First-principles data

* half-Heusler YbNiSb: PET-OMat-S (machine-learned potential) longitudinal speed of sound in a polycrystal 4.309 km/s, transverse speed of sound in a polycrystal 2.537 km/s, elastic Debye temperature 305.4 K
* N1 Ta1 [P63mc]: DFT (LDA) longitudinal speed of sound in a polycrystal 5.354 km/s, transverse speed of sound in a polycrystal 2.334 km/s, elastic Debye temperature 337.8 K
* B1 Ni1 [Pm-3m]: SevenNet-l3i5 (machine-learned potential) longitudinal speed of sound in a polycrystal 7.213 km/s, transverse speed of sound in a polycrystal 1.683 km/s, elastic Debye temperature 290.5 K
* Au1 Ga1 Li1 [F-43m], at the lattice parameters of AuZnGa: MACE-MPA-0 (machine-learned potential) longitudinal speed of sound in a polycrystal 2.628 km/s, transverse speed of sound in a polycrystal 0.759 km/s, elastic Debye temperature 96.04 K
* ScN [Fm-3m], on the lattice of InN: DFT (LDA) longitudinal speed of sound in a polycrystal 8.540 km/s, transverse speed of sound in a polycrystal 5.483 km/s, elastic Debye temperature 774.6 K; vs expt.: unstrained ScN (Fm-3m): Debye temperature = 721 K
* RhCoAl2 [Fm-3m]: SevenNet-0 (machine-learned potential) longitudinal speed of sound in a polycrystal 5.918 km/s, transverse speed of sound in a polycrystal 2.484 km/s, elastic Debye temperature 358.3 K
* Ge1 Ni1 Ti1 [F-43m], at the lattice parameters of TiNiSn: MACE-MPA-0+D3(BJ) (machine-learned potential) longitudinal speed of sound in a polycrystal 4.900 km/s, transverse speed of sound in a polycrystal 2.877 km/s, elastic Debye temperature 369.7 K
* C1 Cr1 N1 V1 [P4/mmm]: DFT (PBEsol) longitudinal speed of sound in a polycrystal 9.009 km/s, transverse speed of sound in a polycrystal 5.120 km/s, elastic Debye temperature 833.8 K